r²SCAN run on Pd5AgZn4 (P4/mmm) finished: PDOS(EF) of palladium 4d orbitals per eV per atom of Pd = 0.12, PDOS(EF) of silver 4d orbitals per eV per atom of Ag = 0.054, PDOS(EF) of zinc 3d orbitals per eV per atom of Zn = 0.006
r²SCAN run on Cu(AsF6)F (Imma) finished: elastic constant C11 = 93.3 GPa, elastic constant C12 = 19.3 GPa, elastic constant C13 = 10.0 GPa, elastic constant C22 = 59.9 GPa, elastic constant C23 = 14.9 GPa, elastic constant C33 = 10.5 GPa
r²SCAN run on BaPbF6 (R-3) finished: mean Bader effective charge QB of Ba = 1.78 e, mean Bader effective charge QB of Pb = 2.50 e, mean Bader effective charge QB of F = -0.71 e
HSE run on C15H22O2 (P21) finished: calculated direct band gap = 4.30 eV, calculated band gap including spin-orbit coupling = 4.25 eV
r²SCAN run on Li4GeIrO6 (C2) finished: magnetic moment per atom = 0.00 μB/atom
r²SCAN run on Y5Sn13 (Immm) finished: CIELAB lightness L* = 84, CIELAB red-green coordinate a* = 1, yellowness (b*) = 2, chroma in the CIE L*a*b* colour space = 2
r²SCAN run on La2Ag5Zn12 (R-3m) finished: PDOS(EF) of lanthanum 5d orbitals per eV per atom of La = 1.15, PDOS(EF) of lanthanum 4f orbitals per eV per atom of La = 0.11, PDOS(EF) of silver 4d orbitals per eV per atom of Ag = 0.044, PDOS(EF) of zinc 3d orbitals per eV per atom of Zn = 0.008
r2SCAN shifted to the HSE06 gap run on Li6Po2Se (I4/mmm) finished: static refractive index n(0) = 2.25, high-frequency dielectric constant = 5.07, refractive index at a wavelength of 589 nm = 2.39, long-wavelength birefringence = 0.019, Δn at 589 nm = 0.023, Abbe coefficient = 11
r2SCAN+rVV10 run on Na2Mg2(C2O4)3·2H2O (P21/c) finished: energy above the hull (EAH) = 72 meV atom⁻¹, atomization energy per atom = 5.24 eV per atom, density ρ = 2.16 g/cc
r2SCAN+rVV10 run on Sr3Bi2F (Pnma) finished: Fermi-level density of states = 0.21 per eV per atom
r²SCAN run on Ca2Pd3Sn4 (Cmce) finished: imaginary part of the dielectric constant due to interband transitions at 0.5 eV = 115, imaginary part of the dielectric constant due to interband transitions at 0.75 eV = 54, imaginary part of the dielectric constant due to interband transitions at 1 eV = 36, imaginary part of the dielectric constant due to interband transitions at 1.25 eV = 28, imaginary part of the dielectric constant due to interband transitions at 1.5 eV = 23, imaginary part of the dielectric constant due to interband transitions at 2 eV = 14
HSE run on hilgardite-1A (Ca2B5O9Cl·H2O) finished: calculated direct band gap = 7.07 eV, calculated band gap including spin-orbit coupling = 6.92 eV
r²SCAN run on UNiRuPt (Pmmm) finished: formation enthalpy = -0.52 eV per atom
r²SCAN run on Sc4IrZn2Al (R-3m) finished: shortest Sc–Ir distance = 2.72 Å, shortest Sc–Zn distance = 2.79 Å, shortest Sc–Al distance = 2.92 Å
r²SCAN run on La2Pd4AgAs3 (P-4m2) finished: imaginary part of the dielectric constant due to interband transitions at 0.5 eV = 62, imaginary part of the dielectric constant due to interband transitions at 0.75 eV = 27, imaginary part of the dielectric constant due to interband transitions at 1 eV = 22, imaginary part of the dielectric constant due to interband transitions at 1.25 eV = 17, imaginary part of the dielectric constant due to interband transitions at 1.5 eV = 17, imaginary part of the dielectric constant due to interband transitions at 2 eV = 12
r²SCAN run on LiLa2AgO2S2 (P-4m2) finished: mean atomic volume = 18.3 Å³ per atom